First-principles data

According to DFT (PBEsol), the (10$\bar{1}$0) surface plane of wurtzite GaAs (10.4 Å thick film) has an EA of 3.95 eV. Measurements on GaAs (F-43m) find an electron affinity of 4 eV.
According to DFT (LDA), a neutral C monovacancy in Hf$_{4}$Al$_{2}$CN [P$\bar{3}$m1, #164] (32-atom supercell, elemental reference states) (remark: doubtful: it includes the strain energy of another functional's geometry) has an energy of formation of 3.51 eV.
According to PBE+D3(BJ), a sheet of In2SeS [R3m] (4 layers) (remark: doubtful) has an EA of 4.53 eV.
According to DFT (PBE), PdSe [P$\bar{3}$m1, #164] has an a-axis length of 3.876 Å and a c-axis lattice parameter of 5.760 Å.
According to r2SCAN+D3(BJ), Pt4SeS7 [P3m1] has an a-axis length of 7.144 Å, a c-axis lattice parameter of 5.117 Å, a calculated density of 7.958 g cm⁻³, an avg. NN distance r$_{NN}$ of 2.395 Å and an average spacing between adjacent layers of 5.117 Å.
According to SevenNet-l3i5 (machine-learned potential), Fe$_{3}$C$_{2}$ [I4/mmm, #139] (remark: doubtful: it relaxed to a cell whose proportions differ from the given one's by over 8%; without LO-TO splitting) has a highest-frequency Γ mode without LO–TO splitting of 706 cm-1.
At the RPBE level, the (10$\bar{1}$0) surface plane of CsNiCl3-type CsCdBr$_{3}$ (6.6 Å thick film) shows an E$_{vac}$ − E$_{VBM}$ of 5.68 eV.
According to DFT (PBEsol), the (0001) surface plane of Hf$_{3}$Sb [P6$_{3}$/mmc, #194] (10.3 Å thick film) (remark: doubtful: it includes the strain energy of another functional's geometry) has a surface formation energy of 1.31 J/m2.